First-principles data

According to RPBE//rev-vdW-DF2, Si3H8(ad) → SiH3SiHSiH3(ad) + H(ad) on Co/Si-terminated CoSi(100) precovered with 13.7 × 10¹⁴ Si atoms/cm² (in-plane cell area 1.17 nm²) (remark: the reactant is unbound in this method, so this means little) has an intrinsic activation energy of the surface step, from the adsorbed reactant of 0.55 eV.
According to RPBE//rev-vdW-DF2, the reaction AlH3(N(CH3)3)* → AlH2(N(CH3)3)* + H* on Al/Co-terminated CoAl(110) precovered with 3.3 PF3 per nm² (in-plane cell area 0.91 nm²) has an intrinsic activation energy of the surface step, from the adsorbed reactant of 0.03 eV, an Ea,app (from the gas-phase reactant) of -1.96 eV and a TS energy shift, covered minus clean surface, gas-referenced of 0.48 eV.
At the RPBE//rev-vdW-DF2 level, the reaction Hf(NH3)CpCl2* → Hf(NH2)CpCl2* + H* on Hf/N-terminated HfN(100) (remark: the barrier may be too low, as DFT didn't follow the whole path) shows an intrinsic activation energy of the surface step, from the adsorbed reactant of 0.57 eV.
At the RPBE//rev-vdW-DF2 level, the decomposition of adsorbed Ru(cyclo[C(CHCH3)CHCHCHCHCH])(1,3-cyclohexadiene) to adsorbed Ru(1,3-cyclohexadiene) and adsorbed cyclo[C(CHCH3)CHCHCHCHCH] on the (0001) surface of ruthenium (chd: 1,3-cyclohexadiene) (remark: an adsorbate's ring lies on the surface, and has nearly left its metal; the barrier may be too low, as DFT didn't follow the whole path) shows an intrinsic activation energy of the surface step, from the adsorbed reactant of 0.35 eV.
At the RPBE//rev-vdW-DF2 level, the reaction Cu(hfac)(cod)* → Cu(cyclo[CH2CH2CHCHCH2CHCHCH])(hfac)* + H* on Al-terminated θ-CuAl2(001) precovered with 15.9 Al per nm² (1.83 nm² cell, cod: 1,5-cyclooctadiene, hfac: hexafluoroacetylacetonate) (remark: the surface itself rearranges) shows an intrinsic activation energy of the surface step, from the adsorbed reactant of 1.82 eV.
At the RPBE//rev-vdW-DF2 level, the reaction SiH2(CH3)2* → SiH(CH3)2* + H* on W(110) (remark: it probably has a faster way to split) shows an intrinsic activation energy of the surface step, from the adsorbed reactant of 0.06 eV and an Ea,app (from the gas-phase reactant) of -1.33 eV.
According to RPBE//rev-vdW-DF2, HCHO* → HCO* + H* on Mo(110) already carrying 3.6 × 10¹⁴ PF3/cm² (in-plane cell area 1.12 nm²) has an intrinsic activation energy of the surface step, from the adsorbed reactant of 0.32 eV, a reverse reaction barrier with respect to separately adsorbed products of 0.77 eV and a TS energy shift, covered minus clean surface, gas-referenced of -0.12 eV.
At the RPBE//rev-vdW-DF2 level, CH4* dissociation to CH3* + H* over Si-precovered, Si-terminated NbSi2(10-12) (15.6 adatoms/nm²) (in-plane cell area 1.53 nm²) (remark: an adsorbed state may be short-lived; the layer has a lower arrangement that the search missed; the layer is metastable; the reactant is unbound in this method, so this means little) shows an intrinsic activation energy of the surface step, from the adsorbed reactant of 1.99 eV.
According to rev-vdW-DF2, the surface reaction CH3OH* → CH2OH* + H* over Ir(111) at a Me-amd coverage of 2.5 per nm² (1.61 nm² cell, Me-amd: N,N'-dimethylacetamidinate) (remark: this method missed its lab check on clean surfaces' barriers) has an intrinsic activation energy of the surface step, from the adsorbed reactant of 0.81 eV, a reverse reaction barrier with respect to separately adsorbed products of 0.86 eV and an Ea,app (from the gas-phase reactant) of 0.12 eV.
According to rev-vdW-DF2, CH3CH(CH3)OH* → CH3C(CH3)OH* + H* on Rh(111) already carrying 3.0 × 10¹⁴ CH2CHCH2/cm² (in-plane cell area 1.01 nm²) (remark: this method missed its lab check on clean surfaces' barriers) has an intrinsic activation energy of the surface step, from the adsorbed reactant of 1.07 eV and an Ea,app (from the gas-phase reactant) of 0.40 eV.
At the r2SCAN+rVV10//rev-vdW-DF2 level, the reaction PO* → O* + P* on Pt(111) (remark: the same calculation in rev-vdW-DF2 missed its lab check) shows an intrinsic activation energy of the surface step, from the adsorbed reactant of 2.33 eV.
At the RPBE//rev-vdW-DF2 level, the reaction Ni(CH2CHCH2)(Cp)* → Ni(CH2CHCH2)* + (Cp)* on Ni-terminated δ-Ni2Si(100) (axes b < a < c) precovered with 1.9 CH2CHCH2 per nm² (in-plane cell area 1.05 nm²) (remark: the layer rearranges into a higher form than its reference, and a lower one may exist; an adsorbate's ring lies on the surface, and has nearly left its metal; the reactant is unbound in this method, so this means little) shows an intrinsic activation energy of the surface step, from the adsorbed reactant of 0.15 eV.
At the r2SCAN+rVV10//rev-vdW-DF2 level, the surface reaction NiCl2* → NiCl* + Cl* on NiSi (111), Ni/Si-terminated, carrying 6.9 Cl per nm² beforehand (in-plane cell area 1.16 nm²) (remark: the same calculation in rev-vdW-DF2 missed its lab check on clean surfaces' barriers; the layer rearranges into a higher form than its reference, and a lower one may exist; the saddle has no imaginary mode on a rigid slab) shows an intrinsic activation energy of the surface step, from the adsorbed reactant of 0.59 eV and a reverse reaction barrier with respect to separately adsorbed products of 1.03 eV.
According to rev-vdW-DF2, the reaction Mo(CH3NCH2)* → Mo* + CH3NCH2* on Mo/Si-terminated tetragonal MoSi2(110) (remark: this method missed its lab check; the saddle has no imaginary mode on a rigid slab) has an intrinsic activation energy of the surface step, from the adsorbed reactant of 0.69 eV.
According to optB88-vdW//rev-vdW-DF2, the reaction TiCpCl3* → TiCl3* + (Cp)* on Si-terminated C54-TiSi2(111) precovered with 8.8 Si per nm² (in-plane cell area 1.36 nm²) (remark: the same calculation in rev-vdW-DF2 missed its lab check on clean surfaces' barriers) has an intrinsic activation energy of the surface step, from the adsorbed reactant of 1.60 eV and an Ea,app (from the gas-phase reactant) of 0.87 eV.
At the r2SCAN+rVV10//rev-vdW-DF2 level, the surface reaction Ni(cyclo[C(CHCH3)CHCHCHCH])(ads) → Ni(ads) + cyclo[C(CHCH3)CHCHCHCH](ads) on NiAl(100) (Al termination) (remark: the same calculation in rev-vdW-DF2 missed its lab check; the saddle is mainly another motion than the bond's breaking) shows an intrinsic activation energy of the surface step, from the adsorbed reactant of 0.74 eV.
According to rev-vdW-DF2, H loss from SiHCl2* to give SiCl2* and H* on the Si-terminated (210) facet of HfSi (axis convention b < c < a) (remark: this method missed its lab check) has an intrinsic activation energy of the surface step, from the adsorbed reactant of 0.62 eV.
At the rev-vdW-DF2 level, the reaction Zr(MeCp)2(CH3)* → Zr(MeCp)2* + CH3* on Si-terminated ZrSi2(021) (axes c < a < b) (remark: this method missed its lab check; the barrier may be too low, as DFT didn't follow the whole path) shows an intrinsic activation energy of the surface step, from the adsorbed reactant of 0.49 eV.
At the RPBE//rev-vdW-DF2 level, the reaction COOH* → CO2* + H* on Al/Ru-terminated RuAl(110) shows an intrinsic activation energy of the surface step, from the adsorbed reactant of 0.99 eV.
At the RPBE//rev-vdW-DF2 level, the reaction Ni(tmeda)Cl2* → Ni(tmeda)Cl* + Cl* on Al-terminated Ni2Al3(10-11) (tmeda: tetramethylethylenediamine) (remark: may be bound too weakly, as this method favours another spin; it probably has a faster way to split; the top lies below the separated reactants or products) shows an intrinsic activation energy of the surface step, from the adsorbed reactant of -0.01 eV and an Ea,app (from the gas-phase reactant) of -3.10 eV.
At the r2SCAN+rVV10//rev-vdW-DF2 level, decomposition of surface-bound Ni(CH3CH(CH3)NCHCHNC(CH3)CH3) to adsorbed Ni and adsorbed CH3CH(CH3)NCHCHNC(CH3)CH3 on nickel (111) (remark: the same calculation in rev-vdW-DF2 missed its lab check; DFT didn't follow the whole path) shows an intrinsic activation energy of the surface step, from the adsorbed reactant of 0.92 eV.
At the r2SCAN+rVV10//rev-vdW-DF2 level, the reaction Mo(N(CH3)2)3(NH)* → Mo(N(CH3)2)2(NH)* + N(CH3)2* on Mo/N-terminated β-Mo2N(001) (remark: the same calculation in rev-vdW-DF2 missed its lab check) shows an intrinsic activation energy of the surface step, from the adsorbed reactant of 0.95 eV.
According to optB88-vdW//rev-vdW-DF2, the reaction Pt(CH3)3(Cp)* → Pt(CH2)(CH3)2(Cp)* + H* on Si-terminated PtSi(011) (axes b < a < c) precovered with 3.8 CH3 per nm² (in-plane cell area 1.58 nm²) (remark: the same calculation in rev-vdW-DF2 missed its lab check on clean surfaces' barriers) has an intrinsic activation energy of the surface step, from the adsorbed reactant of 2.25 eV and an Ea,app (from the gas-phase reactant) of 0.47 eV.
At the r2SCAN+rVV10//rev-vdW-DF2 level, TaNBr4* dissociation into TaBr4* and N* on the N-terminated ε-TaN(10-11) surface (remark: the same calculation in rev-vdW-DF2 missed its lab check; a lower path, on which other bonds change too, may exist) shows an intrinsic activation energy of the surface step, from the adsorbed reactant of 2.62 eV.
According to rev-vdW-DF2, the reaction SiH3N(C(CH3)(NCH(CH3)2))(CH(CH3)2)* → iPr-amd* + SiH3* on Co/Si-terminated CoSi2(110) (iPr-amd: N,N'-diisopropylacetamidinate) (remark: this method missed its lab check; a lower, chelated state may have been missed; the path may rise further; it probably has a faster way to split; only an estimate, as no saddle converged) has an intrinsic activation energy of the surface step, from the adsorbed reactant of 0.01 eV.
At the r2SCAN+rVV10//rev-vdW-DF2 level, the reaction CHC* → CH* + C* on Al-terminated D023-ZrAl3(110) (remark: the same calculation in rev-vdW-DF2 missed its lab check; the saddle has no imaginary mode on a rigid slab) shows an intrinsic activation energy of the surface step, from the adsorbed reactant of 1.31 eV.